Crystal  Space group  System  Method  Remark  Formation enthalpy [eV per atom]  lab value
orthorhombic PbO  -  free-standing 2D crystal, 1 layer  PBE+D3(BJ)  -  -1.05  -
rhombohedral NaLiTa2O6  R3  -  GGA-PBE  -  -2.73  -
rhombohedral KBiS2  R-3m  -  SevenNet-l3i5+D3(BJ) (machine-learned potential)  -  -0.95  -
monoclinic Cd4Zn2Se3Te3  Cm  -  TPSS  doubtful: it includes the strain energy of another functional's geometry  -0.49  -
monoclinic SbGaSe2Te  C2/m  free-standing 2D crystal, 1 layer  LDA  doubtful: it includes the strain energy of another functional's geometry  -0.17  -
hexagonal LaNbGe3  P6_3/mmc  -  r²SCAN  doubtful: it includes the strain energy of another functional's geometry  -0.67  -
β-quartz GeO2  -  -  LDA  -  -1.85  GeO2 (phase not stated): formation enthalpy -558 kJ/mol (298 K)
tetragonal Fe2CoNi  P4/mmm  -  GGA-PBE  doubtful: it includes the strain energy of another functional's geometry  0.02  -
monoclinic BiSbSe2Te  C2/m  -  PBE+D3(BJ)  -  -0.25  -
AlGa2Nb3N8  Pm  -  SevenNet-l3i5 (machine-learned potential)  -  -0.68  -
monoclinic SrZrNb2O8  C2  -  LAK  doubtful: it includes the strain energy of another functional's geometry  -3.33  -
orthorhombic MgZn2Se3  Imm2  -  r²SCAN  -  -1.04  -
hexagonal HfZrN2  P-6m2  -  PET-OMAD-S (machine-learned potential)  -  -1.93  -
Mg2Cl3Br  P-6m2  -  GGA-PBEsol  -  -1.64  -
α-SnSe  -  free-standing 2D crystal, 1 layer  optB86b-vdW  -  -0.33  -
alpha-NaS  -  -  GGA-PBEsol  doubtful: it includes the strain energy of another functional's geometry  -0.84  formation enthalpy -397 kJ/mol for Na2S2 (298 K)
NbW2S6  Cm  -  rVV10  -  -0.99  -
cubic Fe4AlGaO8  F-43m  -  rSCAN  doubtful: it includes the strain energy of another functional's geometry  -1.99  -
trigonal InGaAl2P4  P3m1  -  SevenNet-0 (machine-learned potential)  -  -0.46  -
tetragonal Na2Zn2O3  P4_32_12  -  r²SCAN  -  -1.62  -
monoclinic Mg5In2  C2/m  -  GGA-PBE  -  -0.08  -
trigonal PtNiAl3  P3m1  -  GGA-PBE  -  -0.80  -
In4Te2SeS  Cm  sheet, 1 layer  r2SCAN+D3(BJ)  doubtful: it includes the strain energy of another functional's geometry  -0.49  -
GaAl5N6  P31m  -  r²SCAN  -  -1.52  -
monoclinic TaMoSe4  Cm  -  GGA-PBEsol  doubtful: it includes the strain energy of another functional's geometry  -0.77  -
trigonal TiHfNbC3  P3m1  -  GGA-PBEsol  doubtful: it includes the strain energy of another functional's geometry  -0.85  -
trigonal GeTiO4  P312  -  GGA-PBEsol  -  -2.36  -
trigonal PtSTe  P3m1  -  GGA-PBEsol  -  -0.35  -
tetragonal Rb2KAsClF5  I4mm  -  SCAN  doubtful: it includes the strain energy of another functional's geometry  -2.56  -
orthorhombic TiNbSi4  Amm2  -  GGA-PBEsol  -  -0.59  -
monoclinic Bi5SbAs6  Cm  -  SevenNet-l3i5 (machine-learned potential)  -  0.05  -
WC-type TaC  P-6m2  -  RPBE  doubtful: it includes the strain energy of another functional's geometry  -0.24  TaC (rock-salt, Fm-3m): formation enthalpy -144.8 kJ/mol (298 K)